TaWN2 (Pmm2), neutral Ta-on-W antisite, 32-atom cell, from the pure elements | PBE (remark: doubtful: it includes the strain energy of another functional's geometry) | formation energy: -2.15 eV